## ferroelectric lithium metatantalate (space group R3c), Re incorporated on the Ta sublattice (Re<sub>Ta</sub>)
DD-RSH-CAM results
remark: spin-orbit coupling matters here, and is left out; a charge may not be stable; less sure for a partly filled d or f shell
(−2/−1) thermodynamic transition level above the valence band edge: 6.06 eV
(−2/−1) thermodynamic transition level below the conduction band edge: 0.48 eV

## lead zirconate titanate 50/50 (Pb<sub>2</sub>ZrTiO<sub>6</sub>) (space group R3m), Nb incorporated on the Pb sublattice (Nb<sub>Pb</sub>), on the 3a site with 9 O neighbours at a mean 2.77 Å
DD-RSH-CAM results
remark: less sure for a partly filled d or f shell
(−1/0) thermodynamic transition level above the valence band edge: 4.02 eV
(−1/0) thermodynamic transition level below the conduction band edge: 0.39 eV

## ZrO2 (space group Pca21), interstitial Fe
DD-RSH-CAM results
remark: a lower state may be missing; less sure for a partly filled d or f shell; a charge may not be stable; an unsure finite-size correction; the carriers may be the host's own; this method missed its lab check
(+4/+5) thermodynamic transition level above the valence band edge: 0.10 eV
(+4/+5) thermodynamic transition level below the conduction band edge: 6.37 eV

## zinc monoselenide (ZnSe), Fe incorporated on the Zn sublattice (Fe<sub>Zn</sub>), net spin 5 μB at charge +1 and 4 μB at charge 0
r2SCAN meta-GGA results
remark: this method missed its lab check
(0/+1) thermodynamic transition level above the valence band edge: 0.43 eV
(0/+1) thermodynamic transition level below the conduction band edge: 1.45 eV
measured: ZnSe (F-43m): defect level above the valence band 1.25 eV (for Fe, single donor (0/+))

## dysprosium sesquioxide (Dy<sub>2</sub>O<sub>3</sub>) (space group Ia-3), Co at an interstitial site (Co<sub>i</sub>)
r²SCAN with HSE06 band edges results
remark: a lower state may be missing; less sure for a partly filled d or f shell; the host's gap may be too narrow
(+2/+3) thermodynamic transition level above the valence band edge: 1.22 eV
(+2/+3) thermodynamic transition level below the conduction band edge: 4.23 eV
(+1/+2) thermodynamic transition level above the valence band edge: 2.53 eV
(+1/+2) thermodynamic transition level below the conduction band edge: 2.92 eV
(−1/+1) thermodynamic transition level above the valence band edge: 4.64 eV
(−1/+1) thermodynamic transition level below the conduction band edge: 0.81 eV

## zinc-blende GaP (space group F-43m), Os on Ga's site, net spin 1 μB at charge 0 and 2 μB at charge -1
DD-r²SCAN results
remark: the spin is unsure
(−1/0) thermodynamic transition level above the valence band edge: 1.54 eV
(−1/0) thermodynamic transition level below the conduction band edge: 0.81 eV

## Zn2SnO4 (space group P4122), Ru on Sn's site
HSE06 hybrid DFT results
remark: less sure for a partly filled d or f shell; the host's gap may be too narrow
(0/+1) thermodynamic transition level above the valence band edge: 1.72 eV
(0/+1) thermodynamic transition level below the conduction band edge: 1.59 eV
(−1/0) thermodynamic transition level above the valence band edge: 3.06 eV
(−1/0) thermodynamic transition level below the conduction band edge: 0.25 eV

## alpha-Al2O3 (space group R-3c), La on Al's site next to Zr on Al's site, in its lowest form at each charge
HSE06 hybrid DFT results
remark: its two charges lie on unlike sites or axes; not checked against measurements
(−1/0) thermodynamic transition level above the valence band edge: 7.02 eV
pressure coefficient of the (0/-1) transition level relative to the valence band maximum: 20 meV/GPa
∂(E<sub>CBM</sub> − ε(0/-1))/∂P: 31 meV/GPa

## Ga7AlAs8 (space group F-43m), Zn on Ga's site, an ordered alloy, on the 24g site with 4 As neighbours at a mean 2.46 Å
HSE06 + a hydrogenic model with r²SCAN's band mass results
remark: spin-orbit coupling matters here, and is left out; not checked against measurements
(−1/0) thermodynamic transition level above the valence band edge: 0.04 eV
(−1/0) thermodynamic transition level below the conduction band edge: 1.45 eV

## beta-Ga2O3 (space group C2/m), C on O's site next to Fe on Ga's site, in its lowest form at each charge
HSE06 hybrid DFT results
remark: the pair may not be bound; not checked against measurements
(−1/0) thermodynamic transition level above the valence band edge: 3.43 eV
pressure coefficient of the (0/-1) transition level relative to the valence band maximum: 1 meV/GPa
∂(E<sub>CBM</sub> − ε(0/-1))/∂P: 45 meV/GPa

## monoclinic hafnium(IV) oxide (space group P2<sub>1</sub>/c), F-La pair (F<sub>O</sub>–La<sub>Hf</sub>), in its lowest form at each charge
DD-r²SCAN results
remark: its two charges lie on unlike sites or axes; not checked against measurements
(0/+1) thermodynamic transition level above the valence band edge: 0.99 eV
pressure coefficient of the (+1/0) transition level relative to the valence band maximum: 10 meV/GPa
∂(E<sub>CBM</sub> − ε(+1/0))/∂P: -2 meV/GPa

## ferroelectric lithium metaniobate, Pt incorporated on the Nb sublattice (Pt<sub>Nb</sub>)
G0W0@r²SCAN + r²SCAN relaxation energies results
remark: spin-orbit coupling matters here, and is left out; less sure for a partly filled d or f shell; the host's gap is unsure; not converged with the cell's size; not checked against measurements
(−1/0) thermodynamic transition level above the valence band edge: 1.73 eV

## rhombohedral LaAlO3 (space group R-3c), vacancy of La, net spin 1 μB at charge -2 and 0 μB at charge -3
HSE06 hybrid DFT results
(−3/−2) thermodynamic transition level above the valence band edge: 0.79 eV
(−3/−2) thermodynamic transition level below the conduction band edge: 4.68 eV

## zinc-blende GaAs (space group F-43m), interstitial Mo, net spin 1 μB at charge +1 and 0 μB at charge 0
HSE06 hybrid DFT results
(0/+1) thermodynamic transition level above the valence band edge: 0.86 eV
(0/+1) thermodynamic transition level below the conduction band edge: 0.49 eV

## luzonite Ga<sub>3</sub>AlAs<sub>4</sub> (space group P-43m), O at an interstitial site (O<sub>i</sub>), an ordered alloy
DD-RSH-CAM results
remark: a lower state may be missing; this method missed its lab check
(−2/0) thermodynamic transition level above the valence band edge: 1.45 eV
(−2/0) thermodynamic transition level below the conduction band edge: 0.44 eV

## zinc-blende AlP (space group F-43m), Bi on Al's site
r²SCAN with HSE06 band edges results
remark: spin-orbit coupling matters here, and is left out
(+1/+2) thermodynamic transition level above the valence band edge: 0.67 eV
(+1/+2) thermodynamic transition level below the conduction band edge: 1.61 eV
(0/+1) thermodynamic transition level above the valence band edge: 1.35 eV
(0/+1) thermodynamic transition level below the conduction band edge: 0.93 eV

## magnesium monoxide (MgO), Ga-Li pair (Ga<sub>Mg</sub>–Li<sub>Mg</sub>), in its lowest form at each charge
r2SCAN meta-GGA results
remark: the pair may not be bound; not checked against measurements
(−2/0) thermodynamic transition level above the valence band edge: 5.32 eV
pressure coefficient of the (0/-2) transition level relative to the valence band maximum: 56 meV/GPa
∂(E<sub>CBM</sub> − ε(0/-2))/∂P: 5 meV/GPa

## hexagonal lanthanum sesquioxide (space group P-3m1), N-Si pair (N<sub>O</sub>–Si<sub>La</sub>), in its lowest form at each charge
r2SCAN meta-GGA results
remark: its two charges lie on unlike sites or axes; not checked against measurements
(−2/0) thermodynamic transition level above the valence band edge: 4.06 eV
pressure coefficient of the (0/-2) transition level relative to the valence band maximum: 30 meV/GPa
∂(E<sub>CBM</sub> − ε(0/-2))/∂P: -28 meV/GPa

## IGZO (ZnInGaO<sub>4</sub>) (space group R3m), Ba incorporated on the Ga sublattice (Ba<sub>Ga</sub>)
DD-RSH-CAM results
remark: the carriers may be the host's own; a charge may not be stable; the host's gap may be too wide; this method missed its lab check
(0/+1) thermodynamic transition level above the valence band edge: 1.66 eV
(0/+1) thermodynamic transition level below the conduction band edge: 2.82 eV

## indium monoantimonide (InSb), Ir incorporated on the In sublattice (Ir<sub>In</sub>)
r²SCAN+rVV10 with HSE06 band edges results
remark: an unsure finite-size correction; spin-orbit coupling matters here, and is left out; less sure for a partly filled d or f shell; this method missed its lab check
(0/+1) thermodynamic transition level above the valence band edge: 0.24 eV
(0/+1) thermodynamic transition level below the conduction band edge: 0.12 eV

## elemental silicon (Si), Bi-C pair (Bi<sub>Si</sub>–C<sub>i</sub>), net spin 1 μB at charge 0 and 0 μB at charge -1
HSE06 hybrid DFT results
(−1/0) thermodynamic transition level above the valence band edge: 0.79 eV
(−1/0) thermodynamic transition level below the conduction band edge: 0.35 eV

## zinc-blende CdTe (space group F-43m), Pd on Cd's site
r²SCAN+rVV10 with HSE06 band edges results
remark: spin-orbit coupling matters here, and is left out; less sure for a partly filled d or f shell
(0/+1) thermodynamic transition level above the valence band edge: 0.31 eV
(0/+1) thermodynamic transition level below the conduction band edge: 1.27 eV
(−1/0) thermodynamic transition level above the valence band edge: 0.88 eV
(−1/0) thermodynamic transition level below the conduction band edge: 0.69 eV

## Al<sub>4</sub>Sb<sub>3</sub>As (space group P-43m), Hf incorporated on the Al sublattice (Hf<sub>Al</sub>), an ordered alloy
HSE06 hybrid DFT results
remark: spin-orbit coupling matters here, and is left out; less sure for a partly filled d or f shell; this method missed its lab check
(0/+1) thermodynamic transition level above the valence band edge: 1.10 eV
(0/+1) thermodynamic transition level below the conduction band edge: 0.33 eV

## cubic yttrium sesquioxide, Ge-Hf pair (Ge<sub>Y</sub>–Hf<sub>Y</sub>), in its lowest form at each charge
DD-r²SCAN results
remark: its two charges lie on unlike sites or axes; not checked against measurements
(−1/0) thermodynamic transition level above the valence band edge: 5.45 eV
pressure coefficient of the (0/-1) transition level relative to the valence band maximum: 27 meV/GPa
∂(E<sub>CBM</sub> − ε(0/-1))/∂P: 2 meV/GPa